Simulation summary

transition-state theory on r2SCAN+rVV10 predicts that the etch step (*O)2SiF2 + PF5(g) → (*O)SiF3 + *OPF4 (PF5 breaking the Si-O back bond) on low-quartz SiO₂ (0001) surface covered with geminal silanols at 9.7 OH groups per nm² (simulation box with 1.44 nm² in-plane area) (remark: this method missed its lab check on barriers) has a base-10 logarithm of the reaction rate in s⁻¹ per unoccupied site, starting from the gaseous reactant at 1 Torr and 25 °C of -42.3, a base-10 logarithm of the reaction rate in s⁻¹ per unoccupied site, starting from the gaseous reactant at 1 Torr and 250 °C of -24.5, a base-10 logarithm of the reaction rate in s⁻¹ per unoccupied site, starting from the gaseous reactant at 1 Torr and 600 °C of -14.9, a decadic logarithm of the barrier-crossing rate constant in s⁻¹ from the adsorbed state at 25 °C of -38.3, a decadic logarithm of the barrier-crossing rate constant in s⁻¹ from the adsorbed state at 250 °C of -17.7 and a decadic logarithm of the barrier-crossing rate constant in s⁻¹ from the adsorbed state at 600 °C of -6.7.
transition-state theory on RPBE//r2SCAN+rVV10 predicts that the reaction SiH4(g) → SiH3* + H* (dissociative adsorption) at the two atoms of the upper terrace's last dimer (bare Si and bare Si) on clean Si(001)-2×1 with rebonded SB steps (4.73 nm² cell) (remark: r2SCAN+rVV10 missed its lab check on barriers; the steps were kept buckled, though a level form with spins is lower in some methods) has a log₁₀ of the rate of crossing the barrier from the gas, per free site, in s⁻¹, at p = 1 Torr and T = 400 °C of 0.2, a log₁₀ of the rate of crossing the barrier from the gas, per free site, in s⁻¹, at p = 1 Torr and T = 600 °C of 0.9, a log₁₀ of the rate of crossing the barrier from the gas, per free site, in s⁻¹, at p = 1 Torr and T = 800 °C of 1.3 and a log₁₀ of the rate of crossing the barrier from the gas, per free site, in s⁻¹, at p = 1 Torr and T = 1000 °C of 1.7.